Calculated properties

Task: estimate the DFT (PBEsol) result for the Ni_Ir defect in TiIrPdCu (F4̄3m) (1 in every 8 substituted).
Answer: density of states within about 0.4 eV of the Fermi energy 0.446 states/eV per atom

Task: estimate the DFT (r2SCAN) result for the Au_Ag defect in PtAgBi₆ (R3̄) (1 in every 4 substituted) (remark: doubtful).
Answer: density of states within about 0.4 eV of the Fermi energy 0.447 states/eV per atom

Task: estimate the HSE06+D3(BJ) result for TaSnS₃Se (P3m1) (remark: doubtful).
Answer: density of states within about 0.4 eV of the Fermi energy 0.236 states/eV per atom

Task: estimate the hybrid DFT (HSE06) result for the Fe_Ta defect (3-fold site) in Ta₄AlC₃ MAX phase (4.17% Fe substitution).
Answer: density of states within about 0.4 eV of the Fermi energy 0.225 states/eV per atom

Task: estimate the TM result for the Ni_Fe defect in MgHfFe₄ (F4̄3m) (1 in every 16 substituted).
Answer: density of states within about 0.4 eV of the Fermi energy 0.765 states/eV per atom, spin polarisation in the vicinity of the Fermi level -10.26 %, net spin magnetic moment per cell 23.83 Bohr magnetons and maximum site-projected spin moment 1.762 Bohr magnetons

Task: estimate the EV93 result for the neutral Va_Pt defect (site 5 of 5) in NbMoPt₁₄ (P4/mmm) (simulation box of 32 atoms).
Answer: density of states within about 0.4 eV of the Fermi energy 0.893 states/eV per atom

Task: estimate the DFT (PBEsol) result for the Ga_Pt defect in PtAg₃ (P6̄m2) (1 in every 9 substituted).
Answer: density of states within about 0.4 eV of the Fermi energy 0.347 states/eV per atom

Q: What does DFT (r2SCAN) give for a neutral As vacancy in VPd5As (P4/mmm) (28-atom cell)?
A: The density of states within about 0.4 eV of the Fermi energy is 0.504 states/eV per atom, the spin polarisation in the vicinity of the Fermi level is 46.43 %, the net spin magnetic moment per cell is 6.403 Bohr magnetons and the maximum site-projected spin moment is 1.772 Bohr magnetons.

Q: What does BEEF-vdW give for the Ni_Pt defect in Nb₆PtAg (Pm3̄) (1 in every 4 substituted)?
A: The density of states within about 0.4 eV of the Fermi energy is 1.105 states/eV per atom.

Task: estimate the hybrid DFT (HSE06) result for the Sn_Bi defect in La₃CoBi (I4/mcm) (1 in every 6 substituted).
Answer: density of states within about 0.4 eV of the Fermi energy 0.477 states/eV per atom

Q: What does WC give for I substituting for Se (site 3 of 3) in a sheet of VPtSe3Te (16.7% I)?
A: The density of states within about 0.4 eV of the Fermi energy is 0.469 states/eV per atom, the spin polarisation in the vicinity of the Fermi level is 45.32 %, the net spin magnetic moment per cell is 1.922 Bohr magnetons and the maximum site-projected spin moment is 1.099 Bohr magnetons.

Q: What does DFT (LDA) give for the Sb_Se defect (site 5 of 7) in TiPt₄S₃Se₇ (Cm) (7.14% Sb substitution)?
A: The density of states within about 0.4 eV of the Fermi energy is 0.211 states/eV per atom.

Task: estimate the HSE12 result for the neutral Va_Ag defect (5-fold site) in BaAg₃In₄ (P4/mmm) (simulation box of 32 atoms).
Answer: density of states within about 0.4 eV of the Fermi energy 0.356 states/eV per atom

Q: What does HISS+SOC give for the Zn_Nb defect in 2H-NbS₂ (1 in every 8 substituted) (remark: doubtful: the cells may differ in a second way, such as a distortion that only some of them made, so their differences needn't come from the stated change)?
A: The density of states within about 0.4 eV of the Fermi energy is 0.419 states/eV per atom.

Q: What does DFT (PBEsol) give for Mo₇Cr (R3̄m)?
A: The density of states within about 0.4 eV of the Fermi energy is 0.736 states/eV per atom.

Task: estimate the hybrid DFT (HSE06) result for the neutral Hᵢ defect in Hf₃VC₂As₂ (P3m1) (simulation box of 32 atoms).
Answer: density of states within about 0.4 eV of the Fermi energy 0.302 states/eV per atom

Q: What does HISS give for Ti substituting for Y in YAg2Si2 (I4/mmm) (1 in 5)?
A: The density of states within about 0.4 eV of the Fermi energy is 0.180 states/eV per atom, the spin polarisation in the vicinity of the Fermi level is 1.45 % and the maximum site-projected spin moment is 1.216 Bohr magnetons.

Q: What does r2SCAN+rVV10 give for a neutral Pt vacancy in La4PtZn3 (P4/mmm) (32-atom cell)?
A: The density of states within about 0.4 eV of the Fermi energy is 0.876 states/eV per atom.

Task: estimate the BEEF-vdW result for CaNi₃Cu₂ (Cmmm).
Answer: density of states within about 0.4 eV of the Fermi energy 0.944 states/eV per atom

Q: What does BEEF-vdW give for L10 VIr?
A: The density of states within about 0.4 eV of the Fermi energy is 1.093 states/eV per atom.

Task: estimate the SCAN result for Te substituting for As in rock-salt InAs (Fm-3m) (1 in 16) (remark: doubtful).
Answer: density of states within about 0.4 eV of the Fermi energy 0.536 states/eV per atom

Task: estimate the hybrid DFT (HSE06) result for the Re_Mn defect in MnFe₄B₂P (Fmmm) (1 in every 4 substituted).
Answer: density of states within about 0.4 eV of the Fermi energy 0.319 states/eV per atom, spin polarisation in the vicinity of the Fermi level -23.29 %, net spin magnetic moment per cell 47.18 Bohr magnetons and maximum site-projected spin moment 3.080 Bohr magnetons

Q: What does HISS give for the neutral Va_Zn defect (site 1 of 2) in PtCu₃Zn₄ (Pmma) (simulation box of 32 atoms)?
A: The density of states within about 0.4 eV of the Fermi energy is 0.230 states/eV per atom.

Q: What does hybrid DFT (HSE06) give for a neutral O interstitial in WGeSi (I4mm) (36-atom cell)?
A: The density of states within about 0.4 eV of the Fermi energy is 0.119 states/eV per atom.

Task: estimate the BEEF-vdW result for the Ge_Si defect in Ti₂Si (I4/mcm) (1 in every 8 substituted).
Answer: density of states within about 0.4 eV of the Fermi energy 0.687 states/eV per atom

Q: What does DFT (r2SCAN) give for Hf₅C₄N (C2/m)?
A: The density of states within about 0.4 eV of the Fermi energy is 0.140 states/eV per atom.

Task: estimate the DFT (LDA) result for the Ru_Ir defect in MgIrCuAl (F4̄3m) (1 in every 8 substituted) (remark: doubtful).
Answer: density of states within about 0.4 eV of the Fermi energy 0.366 states/eV per atom

Q: What does HSE06+D3(BJ) give for a neutral Te vacancy (site 1 of 4) in Zr3TiTe8 (C2/m) (24-atom cell)?
A: The density of states within about 0.4 eV of the Fermi energy is 0.215 states/eV per atom.

Task: estimate the OFR2 result for Ag₆InSb (Pmm2).
Answer: density of states within about 0.4 eV of the Fermi energy 0.282 states/eV per atom

Q: What does MS-B86bl give for Ir₃Rh₂Cu₂ (Imm2)?
A: The density of states within about 0.4 eV of the Fermi energy is 1.051 states/eV per atom.

Task: estimate the DFT (PBEsol) result for the neutral Va_Cu defect (4-fold site) in Sr₂IrCu₃Ga₄ (P4̄m2) (simulation box of 30 atoms).
Answer: density of states within about 0.4 eV of the Fermi energy 0.490 states/eV per atom

Task: estimate the DFT (PBEsol) result for the Si_C defect in Mo₅Ge₃C (P6₃/mcm) (1 in every 4 substituted).
Answer: density of states within about 0.4 eV of the Fermi energy 0.781 states/eV per atom